- fluorinated (-111)-oriented slab of monoclinic ZrO2 with 18.0 × 10¹⁴ fluorine atoms per cm², reaction Zr* + 4 F* + Zn(C2H5)2(g) → Zr vacancy + ZrF3(C2H5)(g) + ZnF(C2H5)(g) at a top Zr atom (originally bonded to 6 F; already out on the surface, 6.4 Å from its lattice site), on a reconstructed surface, cell area 1.33 nm²: r2SCAN+rVV10 (remark: this method missed its lab check on which materials etch; the surface has many rebuilt forms, and lower ones may exist; the surface is metastable, as it has a lower form) overall reaction energy, normalised to the number of atoms removed 3.65 eV
- α-AlF3(01-12) at its fivefold-coordinated site, reaction Al* + 3 F* + 2 Htfac(g) → Al vacancy + AlF(tfac)2(g) + 2 HF(g) (tfac = trifluoroacetylacetonate) at a top Al atom (originally bonded to 5 F), in-plane supercell area: 1.92 nm2: r2SCAN+rVV10 (remark: this method missed its lab check on which materials etch) overall reaction energy, normalised to the number of atoms removed 4.63 eV
- bulk CuCl crystal [F-43m], etch reaction CuCl(s) + CO(g) → CuCl(CO)(g): rev-vdW-DF2//r2SCAN+rVV10 (remark: only r2SCAN+rVV10 has a lab check's verdict) overall reaction energy, normalised to the number of atoms removed 0.08 eV